Calculated properties

We ran r2SCAN+U, scaled to measurement on Mg₄ZnSe₅ (R3m) and found that its Eem(Mn²⁺) from r²SCAN+U is 2.34 eV.